First-principles data

Calculations on tetragonal PtRh (P4/mmm) with WC yield a density of states within about 0.2 eV of the Fermi energy of 1.780 states/eV per atom. Calculations on L12 AlCu3 with rMS-RPBEl yield a density of states within about 0.2 eV of the Fermi energy of 0.296 states/eV per atom and a mean Fermi speed of 10.66 10⁵ m/s. With BLYP, we obtain for tetragonal Ir2MgMo (P4/mmm) a density of states within about 0.2 eV of the Fermi energy of 0.665 states/eV per atom and a mean Fermi speed of 5.283 10⁵ m/s. With hybrid DFT (HSE06), we obtain for tetragonal GaNiRu2 (P4/mmm) a density of states within about 0.2 eV of the Fermi energy of 0.547 states/eV per atom, a mean Fermi speed of 5.473 10⁵ m/s, a Hill shear modulus of 130.9 GPa, a VRH Young's modulus of 336.1 GPa, a C11 of 471.0 GPa and a C12 of 83.95 GPa. With DFT-PBEsol, we obtain for WMoRu4Ag2 (Amm2) a density of states within about 0.2 eV of the Fermi energy of 1.038 states/eV per atom, a Hill shear modulus of 82.43 GPa, a VRH Young's modulus of 222.3 GPa, a Poisson's ratio (Hill) of 0.348, a v_L (polycrystal) of 5.242 km s⁻¹ and a shear sound speed (polycrystalline) of 2.530 km s⁻¹. Calculations on cubic AsMo3 (Pm-3n) with DFT-PBEsol (remark: doubtful) yield a density of states within about 0.2 eV of the Fermi energy of 0.651 states/eV per atom. Calculations on monoclinic Ga3Sr2Zn (Cm) with HSE03 yield a density of states within about 0.2 eV of the Fermi energy of 0.304 states/eV per atom. With LDA+SOC, we obtain for Zr3Ni (P4/mmm) a density of states within about 0.2 eV of the Fermi energy of 0.763 states/eV per atom and a mean Fermi speed of 3.531 10⁵ m/s. Calculations on rhombohedral MoN3Ta2 (R32) (under uniaxial strain of +2% in the [0001] direction, other dimensions fixed) with AM05 yield a density of states within about 0.2 eV of the Fermi energy of 0.404 states/eV per atom. Calculations on cubic InPtTiZn (F-43m) with BEEF-vdW (remark: doubtful: the average over energy may be far from the value at the Fermi level itself, and can even change the other way) yield a density of states within about 0.2 eV of the Fermi energy of 0.611 states/eV per atom. Calculations on tetragonal GeIr (P4/nmm) with DFT (r2SCAN) yield a density of states within about 0.2 eV of the Fermi energy of 0.674 states/eV per atom, a mean Fermi speed of 4.802 10⁵ m/s, an intraband plasma frequency ω_p (isotropic average) of 5.839 eV, an in-plane Drude plasma frequency of 6.472 eV, an ω_p ∥ c of 4.302 eV and a direction-averaged ρλ of 8.301 10⁻¹⁶ Ω m². With AM05, we obtain for hexagonal Mo4N2PSn (P-6m2) (with the lattice vectors of Ti4SnPN2) a density of states within about 0.2 eV of the Fermi energy of 0.768 states/eV per atom. With SG4, we obtain for Sc2PtPd (Fm-3m) a density of states within about 0.2 eV of the Fermi energy of 0.663 states/eV per atom, a mean Fermi speed of 5.690 10⁵ m/s, an intraband plasma frequency ω_p (isotropic average) of 5.980 eV and a direction-averaged ρλ of 8.702 10⁻¹⁶ Ω m². With DFT-PBEsol, we obtain for hexagonal GeNi3 (P63/mmc) (-2.4% strain applied along the [1-100] axis) a density of states within about 0.2 eV of the Fermi energy of 0.702 states/eV per atom, a strain energy of 5.209 meV/atom and a uniaxial stress (+ tensile, − compressive) of -6.272 GPa. Calculations on trigonal CNbZr (P3m1) with DFT-PBEsol yield a density of states within about 0.2 eV of the Fermi energy of 0.953 states/eV per atom, a mean Fermi speed of 2.857 10⁵ m/s, an intraband plasma frequency ω_p (isotropic average) of 4.168 eV, an in-plane Drude plasma frequency of 4.362 eV, an ω_p ∥ c of 3.748 eV and a direction-averaged ρλ of 9.355 10⁻¹⁶ Ω m². With DFT (r2SCAN), we obtain for tetragonal HgPdTa (P4/nmm) (with the lattice vectors of HgHfPd) a density of states within about 0.2 eV of the Fermi energy of 0.719 states/eV per atom. With r2SCAN+rVV10, we obtain for tetragonal Cu2RuW (I4/mmm) a density of states within about 0.2 eV of the Fermi energy of 0.498 states/eV per atom and a mean Fermi speed of 5.420 10⁵ m/s. Calculations on L21 Co2GaTa (under biaxial strain of -3.6% in the (001) plane, other dimensions fixed) with DFT (LDA) yield a density of states within about 0.2 eV of the Fermi energy of 0.953 states/eV per atom, a mean Fermi speed of 2.148 10⁵ m/s, a spin polarisation near the Fermi level of -3.88 % and a largest atomic spin magnetic moment of 0.444 μB. With EV93, we obtain for tetragonal NiPrSi (P4/nmm) a density of states within about 0.2 eV of the Fermi energy of 2.461 states/eV per atom, a spin polarisation near the Fermi level of 76.46 % and a largest atomic spin magnetic moment of 2.010 μB. With DFT (r2SCAN), we obtain for tetragonal ordered Al0.25Ga0.75Y (P4/mmm) a density of states within about 0.2 eV of the Fermi energy of 0.380 states/eV per atom. Calculations on W2RuNi (Pmm2) (+1% uniaxial strain along [001]) with revTPSS (remark: doubtful: the average over energy may be far from the value at the Fermi level itself, and can even change the other way) yield a density of states within about 0.2 eV of the Fermi energy of 0.928 states/eV per atom. With HISS, we obtain for tetragonal AlCu3S4 (I-42m) a density of states within about 0.2 eV of the Fermi energy of 0.564 states/eV per atom. With DFT (r2SCAN), we obtain for trigonal AlIn3N3P (P3m1) a density of states within about 0.2 eV of the Fermi energy of 0.086 states/eV per atom. Calculations on monoclinic S4Se2Ti3 (C2/m) (at p = 1 GPa) with rVV10 yield a density of states within about 0.2 eV of the Fermi energy of 0.229 states/eV per atom.